## cubic LiZnN (P-43m)
LDA results
remark: doubtful: it includes the strain energy of another functional's geometry
energy relative to the F-43m ordering: 85.77 meV/atom

## InAlSb2 (P-4m2)
HSE results
remark: doubtful: it includes the strain energy of another functional's geometry
energy relative to the F-43m ordering: -8.027 meV/atom

## tetragonal KSrZrNbO<sub>6</sub> (P4<sub>2</sub>/mmc)
GGA-PBEsol results
energy relative to the F-43m ordering: 7.857 meV/atom

## LiAuSb (P-43m)
GGA-PBEsol results
remark: doubtful: it includes the strain energy of another functional's geometry
energy relative to the F-43m ordering: 96.47 meV/atom

## cubic ZrNF (P-43m)
TPSS results
remark: doubtful: it includes the strain energy of another functional's geometry
energy relative to the F-43m ordering: -111.4 meV/atom